Calculated properties

DFT-LDA run on Al₂Au₂InNiTi₃ in Amm2, in the unit cell of Ti₃Ir₂NiInAl₂ finished: electronic density of states near the Fermi level (within about 0.2 eV) = 0.794 states/eV per atom